DFT results

Crystal; Case; Functional; Remark; Result
interstitial O at an asymmetric Σ33 GB in bcc Mo, 33.6° (-2 -13 5)/(-3 -3 2); MLIP stability rank 3/90 (rank 1 most stable), solute coverage 0.72 atoms/nm²; r2SCAN + Landauer transport; this method missed its lab check on pure metals' clean boundaries; "solute contribution to the specific grain boundary resistance 0.053 fΩ m²; resistance–area product (RA) 0.891 fΩ m²; average electron reflection coefficient, incident from the (-2 -13 5) grain 52.3 %; average electron reflection coefficient, incident from the (-3 -3 2) grain 51.6 %; areal Landauer conductance 0.5833 ×10¹⁵ S/m²"
Al at the Σ5 (310)[001] symmetric tilt grain boundary in fcc Ir; substituting for Ir, 4.28 solute atoms per nm²; r2SCAN + Landauer transport; "this method missed its lab check on pure metals' clean boundaries; may not be converged"; "solute contribution to the specific grain boundary resistance 0.28 fΩ m²; resistance–area product (RA) 1.07 fΩ m²; ⟨R⟩, average electron reflection probability 68.6 %; areal Landauer conductance 0.6415 ×10¹⁵ S/m²"
Σ = 13 (510)[001] symmetrical tilt grain boundary decorated with titanium in face-centred cubic Cu; sitting substitutionally on Cu positions, solute excess counted as 1.02 solute atoms per nm²; r2SCAN + Landauer transport; "this method missed its lab check on pure metals' clean boundaries; what a magnetic solute adds depends strongly on the functional; the functionals differ on the solute's moment; may not be converged"; "solute contribution to the specific grain boundary resistance 0.123 fΩ m²; resistance–area product (RA) 0.235 fΩ m²; ⟨R⟩, average electron reflection probability 21.0 %; areal Landauer conductance 0.8919 ×10¹⁵ S/m²"
interstitial C at the asymmetric 64° grain boundary (8 -9 1 12)/(3 2 -5 -18) in hcp Ru; site ranked 44 of 106 from the most stable by a learned potential, 0.8 solute atoms per nm²; PBEsol + Landauer transport; the same calculation in r2SCAN missed its lab check on pure metals' clean boundaries; "solute contribution to the specific grain boundary resistance 0.035 fΩ m²; resistance–area product (RA) 0.726 fΩ m²; average electron reflection coefficient, incident from the (8 -9 1 12) grain 54.6 %; average electron reflection coefficient, incident from the (3 2 -5 -18) grain 56.4 %; areal Landauer conductance 0.7641 ×10¹⁵ S/m²"
H at the Σ11 (113)[1-10] symmetric tilt grain boundary in fcc Rh; interstitial, 2.78 solute atoms per nm²; PBEsol + Landauer transport; the same calculation in r2SCAN missed its lab check on pure metals' clean boundaries; "solute contribution to the specific grain boundary resistance 0.008 fΩ m²; resistance–area product (RA) 0.209 fΩ m²; ⟨R⟩, average electron reflection probability 32.9 %; areal Landauer conductance 1.572 ×10¹⁵ S/m²"
interstitial B at the Σ5(310)[001] STGB in CsCl-type RuAl; solute coverage 3.55 atoms/nm²; LAK + Landauer transport; "the same calculation in r2SCAN missed its lab check on pure metals' clean boundaries; the solute changed the boundary's structure; may not be converged"; "solute contribution to the specific grain boundary resistance -0.27 fΩ m²; resistance–area product (RA) 2.30 fΩ m²; ⟨R⟩, average electron reflection probability 75.0 %; areal Landauer conductance 0.3255 ×10¹⁵ S/m²"